Calculated properties

At the DFT-r2SCAN level, Mg2Ga2O5 [C2/m] shows a calculated direct gap E$_{g}$^dir of 3.19 eV.
According to DFT-r2SCAN, a (1 1 0)-oriented surface of Ru$_{2}$MnAl [Fm$\bar{3}$m, #225] has an electron work function of 4.60 eV.
At the r2SCAN+U level, NiMn$_{4}$O$_{8}$ [C2/m, #12] shows a mean atomic volume of 11.2 A^3/atom.
At the r2SCAN+U level, MgMn$_{7}$O$_{12}$ [Pa$\bar{3}$, #205] shows a mass density of 4.79 g/cm3.
According to r2SCAN+rVV10, WS4 [P-1] has a mass density of 4.71 g/cm3, an energy above the convex hull of competing phases of 10 meV per atom and a cohesive energy (E$_{coh}$) of 4.68 eV per atom.
At the r2SCAN+rVV10 level, CoGeNS2 [P-3] shows a mass density of 5.17 g/cm3, an energy above the convex hull of competing phases of 167 meV per atom and a cohesive energy (E$_{coh}$) of 4.25 eV per atom.
At the DFT-r2SCAN level, Mn$_{3}$Sc$_{2}$In$_{6}$Al$_{13}$O$_{36}$ [Cm, #8] shows an E$_{form}$ of -2.75 eV per atom.
At the DFT-r2SCAN level, Sr$_{2}$MnO$_{3}$ [Pmn2$_{1}$, #31] shows a calculated bandgap energy of 1.15 eV.
At the DFT-r2SCAN level, BaCu [P6$_{3}$/mmc, #194] shows a mass density of 4.65 g/cm3, a cohesive energy (E$_{coh}$) of 3.01 eV per atom and a density of states at the Fermi level of 0.53 per eV per atom.
At the r2SCAN+rVV10 level, HfAsTe [Immm, #71] shows a total magnetic moment per atom of 0.00 μB/atom.
According to r2SCAN+rVV10, LaBiPdS$_{5}$ [P2$_{1}$, #4] has a mean atomic volume of 21.7 A^3/atom.
According to DFT-r2SCAN, AgInCr$_{4}$S$_{8}$ [F$\bar{4}$3m, #216] has a shear modulus G of 35 GPa and a Young modulus of 92 GPa.
At the DFT-r2SCAN level, Zn17Sc22O24 [P-3] (no spin) shows an E$_{form}$ of -2.51 eV per atom.
At the SCAN level, Cs26Al2P6Te7 [P-3] shows a total magnetic moment per atom of 0.00 μB/atom.
At the r2SCAN+rVV10 level, ScCoNi3As4 [R3m] shows a mass density of 7.11 g/cm3, an energy above the convex hull of competing phases of 81 meV per atom, a cohesive energy (E$_{coh}$) of 4.53 eV per atom and a density of states at the Fermi level of 0.56 per eV per atom.
At the the learned potential PET-OMATPES, at its own relaxed structure and not DFT's level, EuNi$_{3}$N$_{3}$ [P4/mmm, #123] shows a volume after relaxation with a machine learning potential of 15.64 A^3/atom, a formation energy from a machine learning potential at its own optimized geometries of -0.278 eV per atom and an energy relative to competing phases from a machine-learning potential at its own optimized geometries of 83 meV per atom.
At the r2SCAN+rVV10 level, YBiSnO6 [P2/c] shows a total magnetic moment per atom of 0.00 μB/atom.
According to PBEsol+DMFT at 600 K with a fixed double counting, paramagnetic, Cr$_{3}$GaC [Pm$\bar{3}$m, #221] (double counting: fixed, bands: pbesol, kelvin: 600) has a paramagnetic DMFT band gap of 0.0 eV, a m*/m$_{DFT}$ from DMFT of 3.20, a Sommerfeld parameter γ per f.u. in dynamical mean-field theory (DMFT) of 51.6 mJ/(mol K²), a maximum persistent local magnetic moment along one axis in the paramagnetic state (DMFT) of 1.61 μB and a max. local √⟨m_z²⟩ (DMFT) of 2.53 μB.
According to HSE06+D3, PdTe$_{6}$O$_{13}$ [R$\bar{3}$, #148] has a highest magnetic moment on any atom of 1.35 μB, a magnetization of 0.00 T and a min(E$_{non}$-FM) − E$_{FM}$ of -19 meV per magnetic atom.
At the DFT-r2SCAN level, BeH$_{2}$ (beryllium dihydride) [Pnma, #62] shows an E$_{form}$ of -0.06 eV per atom. Measurements on BeH2 (phase not stated) find a formation enthalpy of -4.6 kcal/mol (298.15 K).
According to HSEsol, Ir$_{2}$WO$_{6}$ [P4$_{2}$/mnm, #136] has a calculated bandgap energy of 0.66 eV.
At the r2SCAN+U level, SrMnGeO5 [P212121] shows a mean atomic volume of 11.4 A^3/atom.
According to r2SCAN+rVV10, B$_{2}$As [C2/m, #12] has a shear modulus G of 57 GPa and a Young modulus of 134 GPa.
According to DFT-r2SCAN, a (2 2 1)-oriented surface of Nb$_{6}$BeSn [Pm$\bar{3}$, #200] has an electron work function of 3.91 eV.